Simulation summary

[r²SCAN] Li₄GeSiO₆ (space group #5): volume = 7.9 Å³/atom
[r²SCAN] InSb₂O₄Cl (space group #123): nearest neighbours (Sb–O) = 2.15 Å, nearest neighbours (In–O) = 2.29 Å, nearest neighbours (Sb–Cl) = 3.29 Å
[HSE06] Ca₂HfS₄ (space group #65): theoretical band gap = 2.65 eV
[r²SCAN+rVV10] Ba₃NbAs₃O (space group #62): bulk over shear modulus = 2.49, longitudinal sound speed = 3.62 km/s, transverse sound speed = 1.85 km/s, mean sound speed = 2.08 km/s, Debye temperature = 196 K, minimum lattice thermal conductivity = 0.41 W/(m K)
[r²SCAN+rVV10 shifted to the HSE06 gap] C₆H₁₂BNO₆ (space group #20): onset of direct absorption at 1 per μm = 6.68 eV, theoretical onset above band gap = 0.04 eV, onset of direct absorption at 10 per μm = 7.29 eV, direct absorption at 589 nm = 0.00 per μm, efficiency of an ideal solar cell 0.5 μm thick by direct absorption = 0.0 %
[r²SCAN] Na₅HF₄ (space group #166): electron density of states mass = 0.57 m_e, effective density of conduction states at 300 K = 1.1e+19 per cm³, distance to the next conduction band = 0.92 eV, hole mass = 2.0 m_e, hole density of states mass = 4.1 m_e, effective density of valence states at 300 K = 2.1e+20 per cm³
[r²SCAN] YPd₂Ag₃ (space group #191): field gradient Vzz (Ag) = 9.56 ×10²¹ V/m², field gradient's asymmetry (Ag) = 0.57
[r²SCAN+U] TaV₂MoO₆ (space group #146): gap slope with pressure = -8.6 meV/GPa, theoretical gap slope with log volume = 1.57 eV, theoretical least direct gap slope with log volume = 1.46 eV, log moment slope with log volume = 0.49, hydrostatic bulk modulus = 183 GPa
[r²SCAN+U+rVV10] CdCl2-type NiI2 (space group R-3m): electron mass (in the ab plane) = 1.4 m_e, electron mass (along c) = 24 m_e
[r²SCAN] La₂Pt₃AlGe₄ (space group #115): states at the Fermi level per eV per atom of its element (La 5d) = 0.43, states at the Fermi level per eV per atom of its element (La 4f) = 0.092, states at the Fermi level per eV per atom of its element (Pt 5d) = 0.20, states at the Fermi level per eV per atom of its element (Al 3p) = 0.13, states at the Fermi level per eV per atom of its element (Ge 4s) = 0.052, states at the Fermi level per eV per atom of its element (Ge 4p) = 0.26
[r²SCAN] Sc₃Zr₄TaN₈ (space group #166): states at the Fermi level per eV per atom of its element (Sc 3d) = 0.28, states at the Fermi level per eV per atom of its element (Zr 4d) = 0.51, states at the Fermi level per eV per atom of its element (Ta 5d) = 0.64, states at the Fermi level per eV per atom of its element (N 2p) = 0.096
[r²SCAN] Heusler Co2MnGa (space group Fm-3m): states at the Fermi level per eV per atom of its element (Co 3d) = 0.77, states at the Fermi level per eV per atom of its element (Mn 3d) = 0.55, states at the Fermi level per eV per atom of its element (Ga 4s) = 0.016, states at the Fermi level per eV per atom of its element (Ga 4p) = 0.16
[r²SCAN] RbCuCoSe₃ (space group #11): quadrupole coupling size (Cu) = 18.8 MHz, highest NQR line (Cu) = 10.3 MHz, field gradient Vzz (Co) = 1.31 ×10²¹ V/m², field gradient's asymmetry (Co) = 0.05, quadrupole coupling size (Co) = 13.3 MHz, highest NQR line (Co) = 2.85 MHz
[r²SCAN+rVV10] FrHS₃ (space group #4): hole mass (along a) = 1.3 m_e, hole mass (along b) = 8.2 m_e
[r²SCAN] MgCuAgGa (space group #216): bulk modulus = 93 GPa
[r²SCAN] Sc₃Au₂In (space group #164): electrons per atom (filled shells, Sc 3d) = 1.9, band centre from the Fermi level (filled shells, Sc 3d) = -2.16 eV, electrons per atom (filled shells, Au 5d) = 9.5, band centre from the Fermi level (filled shells, Au 5d) = -5.30 eV, electrons per atom (filled shells, In 5s) = 1.3, band centre from the Fermi level (filled shells, In 5s) = -6.14 eV